DFT results

[r2SCAN with spin–orbit coupling] MoO₈P₂ (space group P2₁2₁2), electrons (remark: The electrons are so heavy that they may hop rather than move in bands, which the calculation assumes): Seebeck coefficient α for a doping density of 1e+18/cm³ at 300 K = -749 μV K⁻¹, Seebeck coefficient α for a doping density of 1e+19/cm³ at 300 K = -551 μV K⁻¹, Seebeck coefficient α for a doping density of 1e+20/cm³ at 300 K = -354 μV K⁻¹, Seebeck coefficient α for a doping density of 1e+21/cm³ at 300 K = -163 μV K⁻¹